First-principles data

zinc-blende GaSb, Cu_i defect / DD-RSH-CAM (remark: the guest may have taken a host atom's site) / dNN(Cu–Ga) at q = -1 2.44 Å